Computed values

| Formula | Space group | System | Method | Remark | Result |
|---|---|---|---|---|---|
| tetragonal CuHfGe2 | P4/nmm, tetragonal | - | HISS | - | D(E) averaged from about 0.4 eV below to about 0.4 eV above EF 0.284 states/eV per atom |
| triclinic Mo13Ta2 | P-1, triclinic | neutral Mo monovacancy (V_Mo) (site 4 of 7), supercell size: 30 atoms | DFT (r2SCAN) | - | D(E) averaged from about 0.4 eV below to about 0.4 eV above EF 0.589 states/eV per atom |
| orthorhombic Ga5Rh6Sc | Cmmm, orthorhombic | - | DFT (PBEsol) | - | D(E) averaged from about 0.4 eV below to about 0.4 eV above EF 0.365 states/eV per atom; arithmetic mean of the Voigt and Reuss shear moduli 76.60 GPa; Young's modulus (Voigt–Reuss–Hill average) 204.2 GPa; isotropic Poisson ratio (VRH) 0.333; longitudinal wave speed cL in a polycrystal 5.485 km/s; transverse wave speed cT in a polycrystalline solid 2.746 km/s |
| trigonal NiMnSe2 | P-3m1, trigonal | neutral interstitial Ar atom (Ar_i), supercell size: 36 atoms | DFT (r2SCAN) | doubtful | D(E) averaged from about 0.4 eV below to about 0.4 eV above EF 0.248 states/eV per atom; spin polarization P close to the Fermi level 14.78 %; highest spin moment of any atom 4.353 μB |
| monoclinic RhIr3Si4 | Pm, monoclinic | - | OFR2 | - | D(E) averaged from about 0.4 eV below to about 0.4 eV above EF 0.368 states/eV per atom |
| tetragonal Pd6HfSc | P4/mmm, tetragonal | - | vdW-DF2 | - | D(E) averaged from about 0.4 eV below to about 0.4 eV above EF 0.306 states/eV per atom |
| CuInSn | R-3m | - | HISS | - | D(E) averaged from about 0.4 eV below to about 0.4 eV above EF 0.310 states/eV per atom |
| orthorhombic TaMo2TiSi4 | Pmm2, orthorhombic | neutral Si monovacancy (V_Si) (next to 4 Mo, 6 Si, 1 Ta and 1 Ti), supercell size: 32 atoms | MS-B86bl | - | D(E) averaged from about 0.4 eV below to about 0.4 eV above EF 0.531 states/eV per atom |
| Ta3Ni | Pm-3n | Sc substituting for Ta, 1 in 24 | r²SCAN+SOC | - | D(E) averaged from about 0.4 eV below to about 0.4 eV above EF 0.859 states/eV per atom |
| h-RuScSi | - | Sn-on-Si substitution (Sn_Si) (9-fold site), sublattice concentration 1/9 | rMS-RPBEl | - | D(E) averaged from about 0.4 eV below to about 0.4 eV above EF 0.293 states/eV per atom |
| Ba4Ga2O | P21/m | - | MS-PBEl | - | D(E) averaged from about 0.4 eV below to about 0.4 eV above EF 0.740 states/eV per atom |
| orthorhombic InZn2SiAs4 | Fmm2, orthorhombic | - | revTPSS | - | D(E) averaged from about 0.4 eV below to about 0.4 eV above EF 0.386 states/eV per atom |
| tetragonal AlZn2SrSi | I4mm, tetragonal | neutral Si monovacancy (V_Si), supercell size: 25 atoms | OFR2 | - | D(E) averaged from about 0.4 eV below to about 0.4 eV above EF 0.316 states/eV per atom |
| tetragonal Pd5Zr3 | P4/mmm, tetragonal | - | DFT (PBEsol) | - | D(E) averaged from about 0.4 eV below to about 0.4 eV above EF 0.593 states/eV per atom |
| CaRuZn | C2/m | Zr substituting for Ca, 1 in 12 | hybrid DFT (HSE06) | doubtful: this method may have relaxed the cell to another structure than the given one | D(E) averaged from about 0.4 eV below to about 0.4 eV above EF 0.421 states/eV per atom |
| monoclinic AgPdSr2 | P21/m, monoclinic | neutral interstitial O atom (O_i), supercell size: 32 atoms | DFT (PBEsol) | - | D(E) averaged from about 0.4 eV below to about 0.4 eV above EF 0.431 states/eV per atom |
| Mg6Pt5Au | P2/m | Sn substituting for Mg (next to 2 Au, 4 Mg and 6 Pt), 1 in 12 | DFT (PBEsol) | - | D(E) averaged from about 0.4 eV below to about 0.4 eV above EF 0.265 states/eV per atom |
| Cu3Au-type Cu3Pd | - | Ag-on-Pd substitution (Ag_Pd), sublattice concentration 1/8 | DFT (r2SCAN) | - | D(E) averaged from about 0.4 eV below to about 0.4 eV above EF 0.307 states/eV per atom |
| Cr3Si-type PtNb3 | - | - | DFT (LDA) | - | D(E) averaged from about 0.4 eV below to about 0.4 eV above EF 1.115 states/eV per atom |
| Ca3La5Se8 | R-3m | neutral Se vacancy (next to 3 Ca and 3 La), 32-atom cell | vdW-DF-cx | - | D(E) averaged from about 0.4 eV below to about 0.4 eV above EF 0.511 states/eV per atom |
| orthorhombic niobium diselenide | Cmcm, orthorhombic | - | r²SCAN+D3(BJ) | - | D(E) averaged from about 0.4 eV below to about 0.4 eV above EF 0.708 states/eV per atom |
| hexagonal RuBe2 | P63/mmc, hexagonal | - | M11-L | - | D(E) averaged from about 0.4 eV below to about 0.4 eV above EF 0.652 states/eV per atom |
| monoclinic Rh3Ir3Sc2B4 | P2/m, monoclinic | - | DFT (PBEsol) | - | D(E) averaged from about 0.4 eV below to about 0.4 eV above EF 0.422 states/eV per atom |
| tetragonal AuAgIr2Ti8 | I4/mmm, tetragonal | - | r²SCAN-L | - | D(E) averaged from about 0.4 eV below to about 0.4 eV above EF 0.589 states/eV per atom; ΔE_mix vs. P4/mmm Ti4IrAu and P4/mmm Ti4IrAg -3.503 meV/atom |
| cubic Ir6Sc2B | Fm-3m, cubic | - | rev-vdW-DF2 | doubtful | D(E) averaged from about 0.4 eV below to about 0.4 eV above EF 0.451 states/eV per atom |
| tetragonal nickel cobalt sulfide | I41/amd, tetragonal | Sb-on-Ni substitution (Sb_Ni), sublattice concentration 1/4 | DFT (LDA) | - | D(E) averaged from about 0.4 eV below to about 0.4 eV above EF 0.526 states/eV per atom |
| tetragonal ordered PuAs0.5P0.5 | P4/mmm, tetragonal | - | DFT (r2SCAN) | - | D(E) averaged from about 0.4 eV below to about 0.4 eV above EF 1.451 states/eV per atom; spin polarization P close to the Fermi level 97.82 %; ω_max(Γ) of the simulation cell 219.7 1/cm; highest spin moment of any atom 4.755 μB; ΔE_mix vs. Fm-3m PuAs and Fm-3m PuP 7.901 meV/atom |
| tetragonal Ga4RhIr2 | I4/mmm, tetragonal | Co-on-Rh substitution (Co_Rh), sublattice concentration 1/4 | DFT (r2SCAN) | - | D(E) averaged from about 0.4 eV below to about 0.4 eV above EF 0.410 states/eV per atom |
| tetragonal GaPt6Mg | P4/mmm, tetragonal | Al-on-Pt substitution (Al_Pt) (next to 4 Mg and 8 Pt), sublattice concentration 1/24 | hybrid DFT (HSE06) | - | D(E) averaged from about 0.4 eV below to about 0.4 eV above EF 0.484 states/eV per atom |
| antiperovskite AlTi3C | - | vanadium-on-Ti substitution, sublattice concentration 1/24 | hybrid DFT (HSE06) | - | D(E) averaged from about 0.4 eV below to about 0.4 eV above EF 0.475 states/eV per atom |
| YNi4GaAl2 | R-3m | neutral Al-on-Y antisite, 32-atom cell | hybrid DFT (HSE06) | doubtful: the average over energy may be far from the value at the Fermi level itself, and can even change the other way | D(E) averaged from about 0.4 eV below to about 0.4 eV above EF 0.357 states/eV per atom |
| La3HfBi5 | P63/mcm | - | vdW-DF | - | D(E) averaged from about 0.4 eV below to about 0.4 eV above EF 0.332 states/eV per atom |